When N at the O position paired with a Cu interstitial defect in quartz (SiO₂) [P3₂21] (charge +1, spin 1/2, about C1 symmetry, nucleus: O with 2 Si at 1.61 to 1.63 Å, 2.82 Å from the atom with the most spin) is calculated with PBEsol on HSE06 geometries, the Fermi contact hyperfine coupling a_iso of ¹⁷O is -1.46 MHz, the electron–nuclear dipolar coupling constant T for ¹⁷O (A∥ = A_iso + 2T) is -1.41 MHz, the ¹⁷O CQ is -5.20 MHz and the N↑ − N↓ in the atom's Voronoi cell is 0.007 electrons. When Al at the Ti position in anatase TiO₂ [I4₁/amd] (charge 0, spin 1/2, about Cs symmetry, nucleus: O with 2 Ti at 1.88 to 2.00 Å and 1 Al at 1.89 Å, 2.65 Å from the atom with the most spin, mean of 2 alike) is calculated with PBEsol on HSE06 geometries (remark: a lower, rearranged state exists), the Fermi contact hyperfine coupling a_iso of ¹⁷O is -6.71 MHz, the electron–nuclear dipolar coupling constant T for ¹⁷O (A∥ = A_iso + 2T) is -10.7 MHz, the ¹⁷O CQ is -1.08 MHz and the N↑ − N↓ in the atom's Voronoi cell is 0.068 electrons. We ran HSE on Co at the Ga position in β-Ga₂O₃ (charge +1, spin 1/2, on the Ga site with 6 O at a mean 2.00 Å, about Cs symmetry, nucleus: O with 1 Co at 1.87 Å and 2 Ga at 1.87 to 1.99 Å, 1.87 Å from the atom with the most spin, mean of 2 alike) and found that its Fermi contact hyperfine coupling a_iso of ¹⁷O is -2.83 MHz, its electron–nuclear dipolar coupling constant T for ¹⁷O (A∥ = A_iso + 2T) is 9.86 MHz, its N↑ − N↓ in the atom's Voronoi cell is -0.023 electrons and its p-orbital spin population in the atom's PAW sphere is -0.021 electrons. We ran DD-PBE0 on HSE06 geometries on Mn on Ga's site in InGaZnO4 [P2/m] (Ga and Zn ordered in rows, charge +2, spin 1, about Cs symmetry, nucleus: O with 1 Mn at 1.82 Å and 3 In at 2.27 to 2.34 Å, 1.82 Å from the atom with the most spin) and found that its Fermi contact hyperfine coupling a_iso of ¹⁷O is -0.99 MHz, its electron–nuclear dipolar coupling constant T for ¹⁷O (A∥ = A_iso + 2T) is 4.78 MHz, its ¹⁷O CQ is -4.69 MHz and its N↑ − N↓ in the atom's Voronoi cell is 0.013 electrons. When C at the O position in monoclinic HfO₂ [P2₁/c] (charge +3, spin 1/2, on the O site with 3 Hf at a mean 2.08 Å, about C1 symmetry, nucleus: O with 1 C at 1.38 Å and 2 Hf at 2.20 Å, 1.38 Å from the atom with the most spin) is calculated with HSE, the Fermi contact hyperfine coupling a_iso of ¹⁷O is -12.1 MHz, the electron–nuclear dipolar coupling constant T for ¹⁷O (A∥ = A_iso + 2T) is -18.9 MHz, the ¹⁷O CQ is -7.38 MHz, the asymmetry parameter η is 0.61, the N↑ − N↓ in the atom's Voronoi cell is 0.107 electrons and the s-orbital spin population in the atom's PAW sphere is 0.002 electrons. When the O self-interstitial paired with the O self-interstitial in sapphire (Al₂O₃) (charge +2, spin 1, about C1 symmetry, nucleus: O with 4 Al at 1.87 to 1.99 Å, 2.41 Å from the atom with the most spin) is calculated with HSE, the Fermi contact hyperfine coupling a_iso of ¹⁷O is -6.40 MHz, the electron–nuclear dipolar coupling constant T for ¹⁷O (A∥ = A_iso + 2T) is -6.13 MHz, the ¹⁷O CQ is 1.82 MHz, the asymmetry parameter η is 0.63, the N↑ − N↓ in the atom's Voronoi cell is 0.067 electrons and the s-orbital spin population in the atom's PAW sphere is 0.002 electrons. We ran DD-PBE0 on HSE06 geometries on Se on O's site in wurtzite ZnO [P63mc] (charge +1, spin 1/2, about C1 symmetry, nucleus: O with 4 Zn at 1.92 to 2.00 Å, 3.25 Å from the atom with the most spin) and found that its Fermi contact hyperfine coupling a_iso of ¹⁷O is -8.57 MHz, its electron–nuclear dipolar coupling constant T for ¹⁷O (A∥ = A_iso + 2T) is -9.15 MHz, its ¹⁷O CQ is -1.17 MHz and its N↑ − N↓ in the atom's Voronoi cell is 0.053 electrons. When Cu at the Zr position in baddeleyite (ZrO₂) (charge 0, spin 1/2, about C1 symmetry, nucleus: O with 3 Zr at 2.07 to 2.18 Å, 2.67 Å from the atom with the most spin) is calculated with HSE, the Fermi contact hyperfine coupling a_iso of ¹⁷O is -5.74 MHz, the electron–nuclear dipolar coupling constant T for ¹⁷O (A∥ = A_iso + 2T) is -5.10 MHz, the ¹⁷O CQ is 1.06 MHz, the asymmetry parameter η is 0.72, the N↑ − N↓ in the atom's Voronoi cell is 0.027 electrons and the s-orbital spin population in the atom's PAW sphere is 0.001 electrons. We ran DD-PBE0 on HSE06 geometries on N at the O position in zircon-type HfSiO₄ (charge 0, spin 1/2, about Cs symmetry, nucleus: O with 1 Si at 1.62 Å and 2 Hf at 2.11 to 2.26 Å, 2.81 Å from the atom with the most spin, mean of 2 alike) and found that its Fermi contact hyperfine coupling a_iso of ¹⁷O is -2.31 MHz, its electron–nuclear dipolar coupling constant T for ¹⁷O (A∥ = A_iso + 2T) is -2.61 MHz and its N↑ − N↓ in the atom's Voronoi cell is 0.013 electrons. When F at the O position paired with a F interstitial defect in bixbyite In₂O₃ [Ia3̄] (charge +1, spin 1/2, about C1 symmetry, nucleus: O with 4 In at 2.09 to 2.45 Å and 1 F at 2.39 Å, with the most spin) is calculated with r²SCAN on HSE06 geometries (remark: in a test radical the isotropic part was over 25% off the all-electron value), the Fermi contact hyperfine coupling a_iso of ¹⁷O is -51.7 MHz and the electron–nuclear dipolar coupling constant T for ¹⁷O (A∥ = A_iso + 2T) is -67.4 MHz. When a Si-site vacancy in zircon-type ZrSiO₄ (charge -1, spin 1/2, about C1 symmetry, nucleus: O with 1 O at 1.31 Å, part of the defect and with the most spin) is calculated with PBEsol on HSE06 geometries (remark: the state is in doubt), the Fermi contact hyperfine coupling a_iso of ¹⁷O is -29.4 MHz, the electron–nuclear dipolar coupling constant T for ¹⁷O (A∥ = A_iso + 2T) is -101 MHz, the ¹⁷O CQ is 17.4 MHz and the N↑ − N↓ in the atom's Voronoi cell is 0.598 electrons. When Al at the Si position paired with a H interstitial defect in Si₂N₂O [Cmc2₁] (charge -1, spin 1/2, about C1 symmetry, nucleus: O with 2 Si at 1.62 Å, 2.39 Å from the atom with the most spin) is calculated with PBEsol on HSE06 geometries (remark: this charge is never the stable one), the Fermi contact hyperfine coupling a_iso of ¹⁷O is -21.3 MHz, the electron–nuclear dipolar coupling constant T for ¹⁷O (A∥ = A_iso + 2T) is -5.04 MHz, the ¹⁷O CQ is -5.10 MHz and the N↑ − N↓ in the atom's Voronoi cell is 0.031 electrons.